trigonal potassium iridium selenide KIrSe2 [No. 164] by Hartree-Fock+SOC => V/N 24.9 Å^3/atom
trigonal intermetallic Ni2Pt [No. 164] by DFT-PBEsol => N(E) within ~0.2 eV of EF 1.590 states/eV per atom, ⟨vF⟩ 2.771 10⁵ m/s, spin polarisation in the vicinity of the Fermi level -73.84 %, Voigt–Reuss–Hill shear modulus 106.2 GPa, Young's modulus (Voigt–Reuss–Hill average) 277.9 GPa, elastic constant C11 420.1 GPa
Mo2Ir [Cmcm] by N12 => N(E) within ~0.2 eV of EF 0.897 states/eV per atom
BaMg2Au3 [P4/mmm] by PET-OMat-S (machine-learned potential) => bulk modulus K 53 GPa
monoclinic InSH [No. 6] by RPA@r2SCAN (remark: doubtful: it includes the strain energy of another functional's geometry) => ΔEf -0.47 eV/atom
monoclinic Zr3S4Te2 [No. 12] by optB88-vdW => V/N 27.0 Å^3/atom
Cr3Ge [Fm-3m], -0.5% biaxial strain in the (111) plane by DFT-PBEsol => unit-cell edge length a 5.743 Å, mass per unit volume 8.017 g/cc, average distance from each atom to its closest neighbor 2.482 Å, d_min(Ge–first shell) 2.483 Å, maximum first-shell Ge–neighbour separation r_max 2.498 Å, lattice strain perpendicular to the (111) planes 0.352 %; vs experiment: unstrained Cr3Ge (cubic, Pm-3n): density 7.28 g/cm³
tetragonal intermetallic Y3CoZn2 [No. 123], under an applied pressure of 3 GPa by AM05 (remark: doubtful: the average over energy may be far from the value at the Fermi level itself, and can even change the other way) => N(E) within ~0.2 eV of EF 0.813 states/eV per atom
orthorhombic yttrium niobium oxide Y3NbO7 [No. 63], under biaxial strain of +0.8% in the (001) plane by DFT-PBEsol (remark: doubtful) => conduction-band effective mass 1.71 mₑ
monoclinic tin hafnium oxide SnHfO4 [No. 9] by DFT (r2SCAN) => mass per unit volume 3.427 g/cc, average distance from each atom to its closest neighbor 1.925 Å, unit-cell edge length a 10.87 Å, lattice constant b 6.271 Å, unit cell dimension c 10.90 Å, conventional unit cell angle β 109.5 deg
monoclinic tin lead silicide Sn5Pb4Si [No. 8] by HSEsol => N(E) within ~0.2 eV of EF 0.106 states/eV per atom
MgGa2SnN4 [Pmm2] by HSE12 => calculated direct gap Eg,dir 2.101 eV